DFT results

compound	space group	case	functional	remark	result
SrAl2S4	Fddd	interstitial H	HSE	-	(+/-) charge transition level above the VBM 2.46 eV; (+/-) charge transition level below the CBM 2.35 eV
ilmenite MgSnO₃	-	Va_Sn	HSE	-	(3-/4-) charge transition level above the VBM 3.45 eV; (3-/4-) charge transition level below the CBM 1.07 eV
SrZnAsF	P4/nmm	Zn on Sr's site	r2SCAN with HSE06 band edges	-	(0/-) charge transition level above the VBM 0.90 eV; (0/-) charge transition level below the CBM 0.61 eV; (-/2-) charge transition level above the VBM 1.12 eV; (-/2-) charge transition level below the CBM 0.39 eV
PtAs2	Pa-3	Ge on As's site	DD-RSH-CAM	-	(0/-) charge transition level above the VBM 0.00 eV; (0/-) charge transition level below the CBM 0.37 eV
Sr3P6O6N8	P-3	O on N's site, site 6g at 0.03 0.33 0.39	HSE	-	(+/-) charge transition level above the VBM 3.55 eV; (+/-) charge transition level below the CBM 2.46 eV
monoclinic Y(SeO₃)F	P2₁/m, no. 11	Zr_Y	r2SCAN with HSE06 band edges	-	(+/0) charge transition level above the VBM 3.56 eV; (+/0) charge transition level below the CBM 1.94 eV; (0/-) charge transition level above the VBM 3.64 eV; (0/-) charge transition level below the CBM 1.86 eV
Mg2SnGeP4	I-4	O on P's site	HSE	-	(+/0) charge transition level above the VBM 0.79 eV; (+/0) charge transition level below the CBM 1.49 eV; (0/-) charge transition level above the VBM 1.18 eV; (0/-) charge transition level below the CBM 1.10 eV
α-quartz GeO2	P3121	interstitial Ge	HSE	further charges may be stable	(4+/2+) charge transition level above the VBM 1.40 eV; (4+/2+) charge transition level below the CBM 4.19 eV; (2+/0) charge transition level above the VBM 3.87 eV; (2+/0) charge transition level below the CBM 1.72 eV
tetragonal Ta₄Co₅As₅	I-4, no. 82	S_As, Wyckoff position 2c at (0, 0.5, 0.25)	HSE	-	(+/0) charge transition level above the VBM 1.83 eV; (+/0) charge transition level below the CBM 0.05 eV
tetragonal La₂Cu₂O₂TeS	P4mm, no. 99	Va_S	DD-RSH-CAM	-	(0/-) charge transition level above the VBM 2.09 eV; (0/-) charge transition level below the CBM 0.50 eV; (-/2-) charge transition level above the VBM 2.21 eV; (-/2-) charge transition level below the CBM 0.38 eV
MgO	-	Sc_Mg–Va_O center	PBE0	at or just beyond a band edge in HSE06	(0/-) charge transition level above the VBM 6.94 eV; (0/-) charge transition level below the CBM 0.34 eV
MgCdTe2	P3m1	In on Cd's site	DD-RSH-CAM	further charges may be stable	(+/-) charge transition level above the VBM 2.33 eV; (+/-) charge transition level below the CBM 0.46 eV
orthorhombic TlAlSiO₄	Pnma, no. 62	Ti_Al	HSE	further charges may be stable	(+/0) charge transition level above the VBM 4.18 eV; (+/0) charge transition level below the CBM 0.65 eV
stannite Ag₂CdSnS₄	-	Dy_Cd	HSE	4f levels left out	(+/0) charge transition level above the VBM 1.29 eV; (+/0) charge transition level below the CBM 0.02 eV
rhombohedral Pb₂ZrTiO₆	R3m, no. 160	Cuᵢ	HSE	-	(3+/2+) charge transition level above the VBM 0.51 eV; (3+/2+) charge transition level below the CBM 3.39 eV; (2+/+) charge transition level above the VBM 1.93 eV; (2+/+) charge transition level below the CBM 1.97 eV
orthorhombic Sr₂SnS₄	Ama2, no. 40	Va_Sn	r2SCAN+rVV10 with HSE06 band edges	further charges may be stable	(3+/2+) charge transition level above the VBM 0.09 eV; (3+/2+) charge transition level below the CBM 3.52 eV; (2+/0) charge transition level above the VBM 1.46 eV; (2+/0) charge transition level below the CBM 2.15 eV; (0/2-) charge transition level above the VBM 2.31 eV; (0/2-) charge transition level below the CBM 1.30 eV
orthorhombic HfO₂	Pca2₁, no. 29	Va_Hf–Hᵢ center	HSE	the host may rearrange around v_Hf–H_i(0)	(0/-) charge transition level above the VBM 1.61 eV; (0/-) charge transition level below the CBM 4.47 eV
orthorhombic Cd₄Te₃S	Pmn2₁, no. 31	Va_S	r2SCAN+rVV10 with HSE06 band edges	-	(2+/0) charge transition level above the VBM 0.51 eV; (2+/0) charge transition level below the CBM 1.13 eV
ZnAs	Pbca	Ge on As's site	DD-RSH-CAM	-	(0/-) charge transition level above the VBM 0.00 eV; (0/-) charge transition level below the CBM 0.86 eV
monoclinic In₂GaF₅	C2/c, no. 15	Gaᵢ	r2SCAN+rVV10 with HSE06 band edges	-	(3+/+) charge transition level above the VBM 0.64 eV; (3+/+) charge transition level below the CBM 2.28 eV; (+/0) charge transition level above the VBM 1.96 eV; (+/0) charge transition level below the CBM 0.95 eV; (0/-) charge transition level above the VBM 2.01 eV; (0/-) charge transition level below the CBM 0.90 eV
HfZrO4	Pc	Ta on Hf's site next to interstitial H, an ordered alloy	r²SCAN	some electrons of Ta_Hf–H_i(-3) may be the host's own	(2-/3-) charge transition level above the VBM 4.35 eV
monoclinic CdZn₂S₃	Cc, no. 9	Va_S, 4a site at (0.14, 0.26, 0.87)	DD-RSH-CAM	further charges may be stable	(2+/0) charge transition level above the VBM 1.94 eV; (2+/0) charge transition level below the CBM 1.53 eV
MgCd3Se4	P-43m	Ni on Mg's site	r2SCAN+rVV10 with HSE06 band edges	-	(+/0) charge transition level above the VBM 0.36 eV; (+/0) charge transition level below the CBM 1.68 eV; (0/-) charge transition level above the VBM 1.99 eV; (0/-) charge transition level below the CBM 0.05 eV
rhombohedral TlBiS₂	R-3m, no. 166	Tlᵢ	r2SCAN+rVV10 with HSE06 band edges	-	(+/0) charge transition level above the VBM 0.83 eV; (+/0) charge transition level below the CBM 0.00 eV